{"compound": "RbAuIBr2", "space_group": "P-1", "method": "DFT-PBE", "remark": "doubtful: it includes the strain energy of another functional's geometry", "ΔH_mix relative to RbAuI3 (C2/m) and RbAuBr3 (C2/m) [meV per atom]": -1.742}